orthorhombic Hf0.5Zr0.5O2(100) on amorphous SiO2, Zr atom (bonded to 6 O at 2.07 to 2.28 Å; 2.2 Å from the defect's centre; 4.0 Å into the orthorhombic Hf0.5Zr0.5O2 from the interface) at an O vacancy (charge +1; spin moment 1 μB; 4.5 Å into the orthorhombic Hf0.5Zr0.5O2 from the interface) in a stack by PBEsol ΔSCF on HSE06 geometries (remark: atoms' shifts narrowly missed their lab check; one small model of the interface; the alloy is an ordered stand-in; the mean of any spin-split line; includes a move of the unpaired electrons, which photoemission may not show) => Zr 3d core-level binding-energy shift relative to the mean line inside the defect-free orthorhombic Hf0.5Zr0.5O2 -0.45 eV